Computed values

Formula  Space group  Theory  Alloy formation enthalpy from the Fm-3m parent compounds SrTe and SrS [meV atom⁻¹]
Sr2TeS  #123  PBEsol+D3(BJ)  104.3